Within LDA, anatase TiO2 with 2 Dy for Ti and 1 O vacancy in 16 formula units (lowest arrangement found, stress-free, space group Pm, the ideal anatase cell's axes a ≤ b, single domain at 0 K and fixed strain) (remark: the same calculation in r2SCAN+rVV10 missed its lab check; the anatase cell is probably only metastable; functionals disagree on whether it's polar; the cell is polar, so this may be a frozen ferroelectric's response) is found to have a large-signal permittivity along a over ±1 MV/cm of 62.4, a field-induced polarization along a at 1 MV/cm of 5.44 μC/cm² and an energy stored per unit volume at 1 MV/cm in the a direction of 2.26 J/cm³.

Within r²SCAN+rVV10, the etch step (*O)SiF3 + HF(g) + NH3(g) → *OH + NH3(g) + SiF4(g) (HF breaking the last Si-O back bond, with NH3 as the proton's relay; once the site has reacted with 1 HF) on non-crystalline SiO₂ bearing 4.1 fluorine atoms per nm² (at the Si that starts bonded to F at 1.56, F at 1.57, F at 1.57 and O at 1.61 Å, whose 1.61 Å bond breaks, 1.45 nm² cell) (remark: a lower adsorbed state, with the proton already passed, may exist; one patch of a glass that a learned potential made; one site of one small amorphous model; the saddle covers only a later part of the step; the surface is metastable, as it has a lower form) is found to have a zero-point energy term ΔZPE in the reaction barrier from the adsorbed state of 0.03 eV.

C₂H₂/Rh(111) was studied in detailed balance with unit sticking on RPBE//rev-vdW-DF2 (remark: the same calculation in rev-vdW-DF2 missed its lab check on binding energies), where its log10 k_des (s⁻¹) at 200 °C equals -5.0, its log10 k_des (s⁻¹) at 300 °C equals -1.2 and its log10 k_des (s⁻¹) at 400 °C equals 1.5.

A Zn atom (bonded to 4 O; 3.51 Å from the defect) at interstitial H (charge -1; as H on metal; nearest metals Ga at 1.6 Å, Zn at 2.3 Å, Zn at 2.5 Å, In at 3.1 Å and Ga at 3.1 Å) in amorphous phase of InGaZnO₄ (270 K/ps quench) was studied in HSE06 on r²SCAN geometries (remark: such values missed their lab check; a learned potential made the glass; usually not the lowest form at this charge), where its QCC C_Q for Zn-67 equals 19.4 MHz.

silicon nitride in P6₃/m, hexagonal (β-Si3N4-type structure, in compression along [2-1-10], other stresses relaxed) was studied in r²SCAN (remark: the structure may change to another form before the highest stress; past the peak, where the crystal may have given way), where its lateral strain normal to both the load axis and [0001] at 26% axial compression equals -7.0 %.

Within rev-vdW-DF2//r²SCAN+rVV10, the reaction N-H* + HfCl4 → N-HfCl3* + HCl on AlN(0001), with NH2 on three in four of the top Al atoms and NH3 on the rest (1.00 nm² cell) (remark: r2SCAN+rVV10 missed its lab check on barriers; the polar slab has an unscreened field) is found to have a ΔE‡ (from the adsorbed state) of 0.97 eV and an E_TS relative to the separated reactants of -0.37 eV.

H–O bond scission of OH* to H* + O* over the Al termination of Al₃Ti(110) was studied in optB88-vdW//rev-vdW-DF2 (remark: the same calculation in rev-vdW-DF2 missed its lab check), where its activation barrier relative to the adsorbed reactant equals 0.56 eV.

Within HSE06 on r²SCAN+rVV10 geometries, layered hexagonal AlN, held flat, with Zr substituted on 6.25% of cation sites and 2.08% of cation sites left vacant for charge compensation (stress-free, one quasi-random Al44Zr3N48 cell) (remark: not checked against measurements) is found to have an energy referenced to the wurtzite polymorph of 152.7 meV per formula unit.

An I atom (bonded to Si) of intact adsorbed SiH2I2 on Ir(111), with a quarter layer of O in fcc hollows (2×2) (coverage 0.98 per nm²) was studied in r²SCAN+rVV10 (remark: at best metastable, as a reacted form is lower), where its length of the I–Si bond equals 2.59 Å and its perpendicular height above the outermost heavy atom of the adsorbate-free substrate equals 4.4 Å.

the dissociation of FeOBr₂ into FeOBr and Br in the gas phase was studied in r²SCAN-D4//ωB97X-D3(BJ) (remark: not checked against measurements; the double hybrid and the other functionals disagree), where its bond dissociation energy at 0 K equals 2.39 eV.

Within PBEsol, Al on Hf's site in a stack of monoclinic HfO2(010) between TiN(001) electrodes with 7.5 more O per nm² (3.4 Å from the electrode's outer plane at interface 1, in the monoclinic HfO2, at a site bonded to 7 O, 9.4×10¹³ per cm²) (remark: one site in one model; the defect moves or rebonds away from this site; includes a wider rearrangement of the stack; another form of the defect shifts it differently; only its sign was checked against measurements) is found to have an electron barrier shift (positive for an increase in effective work function) of 0.06 eV.

H at an interstitial site paired with a B vacancy in h-boron nitride in P6₃/mmc, hexagonal (at the measured lattice, charge -1, C2v symmetry, local vibrational mode: the only one, mainly a stretch of N-H) was studied in r²SCAN, where its anharmonic fundamental wavenumber without mode coupling equals 3006 cm⁻¹, its anharmonic first-overtone frequency equals 5740 cm⁻¹, its anharmonic fundamental wavenumber with deuterium substituted for hydrogen equals 2254 cm⁻¹, its anharmonic isotopic frequency ratio ν_H/ν_D equals 1.334 and its relative anharmonic shift from the harmonic wavenumber equals -7.6 %.